harmonic transition-state theory on rev-vdW-DF2 run on CH₂N* dissociation to CH₂* + N* at the (111) surface of molybdenum (remark: this method missed its lab check on barriers) finished: log10 k_fwd (s⁻¹) at 200 °C = 6.3, log10 k_fwd (s⁻¹) at 300 °C = 7.5, log10 k_fwd (s⁻¹) at 400 °C = 8.4, lg(k_rev/s⁻¹) at 300 °C, site-normalised, unit coverages = 2.0